First-principles data

Al5P2AsSb2 in R3m, (11-20) slab, 4.1 Å thick
functional: DFT-r2SCAN
specific surface energy: 0.57 J/m²

PuAl4 in Imma
functional: DFT-PBEsol
remark: not the ground state
magnetic moment: 1.10 Bohr magnetons per atom

ScAlGe in P4/nmm
functional: BEEF-vdW
near-Fermi-level density of states (DOS, window half-width ≈ 0.2 eV): 0.539 states/eV per atom

Hf4CuGaC2 in P-6m2, point defect Ni_Cu, site fraction 1/4
functional: PET-OMat-S (machine-learned potential)
substitution energy: -0.22 eV